(2×1)-reconstructed Si(001) slab with the remaining surface sites capped by Cl atoms, reaction B(CH3)3(g) → B(CH3)2* + CH3* (dissociative adsorption) at the two atoms of one dimer (bare Si and bare Si), A$_{cell}$ = 2.36 nm² by r2SCAN+rVV10 => B-Si distance at the transition state (a bond that the reaction forms) 3.01 Å, C-Si distance at the transition state (a bond that the reaction forms) 2.48 Å, B-C distance at the transition state (a bond that the reaction breaks) 1.62 Å